Computed values

crystal	space group	case	method	remark	result
pristine monoclinic HfO2(-111)	-	Si atom (in SiH3; bonded to 3 H, and to 2 Hf of the surface) of reacted Si2H6 (split into SiH3 (on O) and SiH3 (on Hf)), coverage 0.76 per nm²	r2SCAN ΔSCF on r2SCAN+rVV10 geometries	its lab check passed, but had no case like this; other products may be lower	binding energy Eb of the silicon 2p3/2 level with respect to the vacuum level of the surface without adsorbates (calibrated to one measured line) 104.47 eV
amorphous InGaZnO4 of low density (5.24 g/cm³)	-	In atom (bonded to 5 O; 3.67 Å from the defect) at interstitial H (charge -1; as H on metal; nearest metals Ga at 1.6 Å, Ga at 1.8 Å, Ga at 2.6 Å, Zn at 2.7 Å and Zn at 3.4 Å)	LAK on r2SCAN geometries	such values missed their lab check, which had only other elements; a learned potential made the glass; usually not the lowest form at this charge	C_Q(¹¹⁵In) -290 MHz
pyrrole adsorbed on α-quartz SiO2(0001) with 9.7 geminal silanols per nm²	-	coverage 0.70 per nm², intact	rev-vdW-DF2//r2SCAN+rVV10	the same calculation in r2SCAN+rVV10 missed its lab check	adsorption energy, defined as E(adsorbate/surface) − E(surface) − E(free adsorbate) -0.43 eV
Ge-Ge bond cleavage by F⁻ in the germanium cluster model Ge(GeH3)2F-GeH3 in water	-	3 further explicit waters, etchant at 1 mol/L, associative path	LC-ωPBE-D3(BJ)/SMD//B3LYP-D4	this method missed its lab check	Gibbs free energy of the reactant complex relative to the separated reactants at 25 °C 37.0 kJ mol⁻¹; free-energy difference at 25 °C (first intermediate, an adduct, minus separated reactants) 17.5 kJ mol⁻¹; G(INT2) − G(separated reactants) at 25 °C (bond broken, new group on the center) 137.9 kJ mol⁻¹; relative Gibbs energy of the third transition state (hydrogen transfer, 25 °C, separated reactants = 0) 148.0 kJ mol⁻¹; ΔG of the product complex vs. separated reactants (25 °C) 32.2 kJ mol⁻¹
[VO(NH3)(H2O)4]2+ (solvent: water)	-	octahedral, doublet	B3LYP-D4/C-PCM with no outer waters	-	V–N distance to coordinated ammonia 2.100 Å; vanadium–oxo bond distance 1.575 Å; length of the shortest V–OH₂ bond 2.064 Å; maximum V–O(water) bond length 2.243 Å
SiMe3(OMe) adsorbed on bare TiN(100)	-	coverage 0.86 per nm², intact	vdW-DF2	-	min. d(O–Ti), adsorbate O to surface Ti 2.55 Å
Ru2Si	Pnma	0.2 at.% excess Ru	RPBE + dilute-defect thermodynamics	the same calculation in r2SCAN missed its lab check on diffusion in compounds; a lower path may exist	apparent c-axis diffusion activation energy at 300 °C, Ru antisite–vacancy complex mechanism, formation plus migration 4.78 eV; apparent c-axis diffusion activation energy at 300 °C, Si antisite–vacancy complex mechanism, formation plus migration 4.86 eV; Q2V,eff (∥ c, 300 °C), E_f,2V + Em,2V 4.82 eV; Q_eff (Si interstitial, ∥ c, 300 °C), formation plus migration 4.31 eV
beta-Ga2O3	C2/m	interstitial O, charge 0, on the O site with 3 Ga at 1.84 to 1.94 Å	r2SCAN meta-GGA	such values missed their lab check, which had only other elements	initial-state shift in Ga 2p core-electron binding energy (ΔCEBE) from its perfect-crystal value, for a single atom 1.9 Å from the defect center -0.02 eV; initial-state shift in Ga 2p core-electron binding energy (ΔCEBE) from its perfect-crystal value, for a single atom 2.4 Å from the defect center 0.24 eV; initial-state shift in Ga 2p core-electron binding energy (ΔCEBE) from its perfect-crystal value, for a single atom 2.5 Å from the defect center -0.06 eV; initial-state shift in Ga 2p core-electron binding energy (ΔCEBE) from its perfect-crystal value, for a single atom 2.8 Å from the defect center 0.07 eV; initial-state shift in Ga 2p core-electron binding energy (ΔCEBE) from its perfect-crystal value, for a single atom 3.1 Å from the defect center 0.04 eV
CNH2 adsorbed on the Si-terminated TaSi2(10-12) surface	-	-	optB88-vdW//rev-vdW-DF2	the same calculation in rev-vdW-DF2 missed its lab check; the surface itself rearranges	E_f [CH4(g)/NH3(g)/H2(g) reference] 1.11 eV
L12 TiIr3	-	r2SCAN structure	r2SCAN meta-GGA	-	⟨vF⟩ 5.89 ×10⁵ m/s
product-side complex on the gas-phase ligand-exchange pathway from IrCl3 + Al(CH3)3 to Ir(CH3)Cl2 + Al(CH3)2Cl	-	triplet	ωB97X-D3(BJ)	-	d(Ir–Cl) for the bond broken by the reaction 2.66 Å; iridium-chlorine bond order from Mayer analysis for the bond that the reaction breaks 0.22; d(Al–C) for the bond broken by the reaction 4.02 Å; aluminum-carbon bond order from Mayer analysis for the bond that the reaction breaks 0.00; r(Ir–C) for the bond made in the reaction 2.03 Å; Mayer bond order of the new Ir–C bond made by the reaction 1.05
monoclinic (P21/c) Hf0.5Zr0.5O2 with Cr on 6.25% of the cation sites and compensating vacancies on 1.56% of the O sites	-	stress-free, one quasi-random Hf15Zr15Cr2O63 cell	DFT (PBEsol)	not checked against measurements	tr(ε∞)/3 5.19
aqueous-phase [Al(C5H7O2)2(H2O)2]+	-	octahedral, singlet, ligand bound by 4 carbonyl O; ligand, in any protonation state: acetylacetonate	B3LYP-D4/C-PCM with 12 explicit outer waters	a structure keeps a stray imaginary mode	mean bond length from Al to the ligand's carbonyl O 1.882 Å; mean aluminum–oxygen distance for inner-sphere water ligands 1.927 Å; number of hydrogen bonds donated to outer-sphere water molecules 4; total number of HBs accepted from the outer solvating waters 3
reaction of IrF6 with HCl to form IrClF5 and HF in the gas phase	-	-	r2SCAN-D4//ωB97X-D3(BJ)	the same calculation in ωB97M-V missed its lab check on transition metals' reaction enthalpies; strong spin-orbit coupling is left out	enthalpy of reaction at 298 K -30.8 kJ mol⁻¹
Al–H bond cleavage in adsorbed AlH on Ru(0001), leaving Al* and H*	-	-	optB88-vdW//rev-vdW-DF2	this method puts whole depositions too far uphill	energy change of the surface reaction, each species adsorbed on its own -0.18 eV
a-SiC:H (42 at.% H, Si40C44H60)	-	one H2 molecule, at one cell's lowest site, centred 2.37 Å from the nearest atom of the undisturbed glass, closest contact H to H 2.11 Å	rev-vdW-DF2 on r2SCAN+rVV10 geometries	not checked against measurements; the glass is a bond-switching model	incorporation energy relative to the isolated gas species (negative if bound) -0.08 eV